According to r²SCAN+U, Fe13O14 (R-3) has a logarithmic volume derivative of the magnetic moment of 0.10 and a bulk modulus under hydrostatic loading of 173 GPa.

At the r2SCAN meta-GGA level, Y8MgC4 (C2/m) shows a logarithmic volume derivative of the magnetic moment of 2.69 and a bulk modulus under hydrostatic loading of 66.8 GPa.